rev-vdW-DF2 gives a two-dimensional structure of hexagonal MoSeTe (space group No. 186) (1 layer) a calculated smallest direct gap of 1.329 eV.
DSH gives orthorhombic MgO$_{2}$Sn (space group No. 25) a calculated widest gap near the Fermi level of 2.332 eV and a calculated gap between filled and empty levels of 2.332 eV.